Compound & Space group & System & Method & Remark & Result \\
\hline
Ti2Nb3CN4 & Immm, no. 71 & - & DFT-PBEsol & - & density of states within about 0.2 eV of the Fermi level 0.422 states/eV per atom \\
BiSb3Se4Te2 & - & sheet & DFT-r2SCAN & - & calculated widest gap near the Fermi level 1.112 eV; calculated gap between filled and empty levels 1.112 eV \\
beta-Si3N4 & - & substitutional O impurity at the N site (site 1 of 2), 1 out of 16 & DFT-PBE & doubtful: it includes the strain energy of another functional's geometry & substitution energy 1.16 eV \\
ZrTaC2 & P4/mmm & neutral Zr-on-Ta antisite, 32-atom cell, from the pure elements & rev-vdW-DF2 & doubtful: it includes the strain energy of another functional's geometry & formation energy -0.76 eV \\